ZnO, Na substitutional on Zn next to a S substitutional on O, charge 0, spin 1/2, about C3v symmetry, nucleus: Zn with 4 O at 1.98 Å, 3.15 Å from the atom with the most spin
functional: DD-PBE0 on HSE06 geometries
remark: this charge is never the stable one; the isotropic part lacks core polarization
isotropic part of the zinc-67 hyperfine coupling: -8.04 MHz
⁶⁷Zn anisotropic hyperfine constant b (A∥ = a + 2b): 0.14 MHz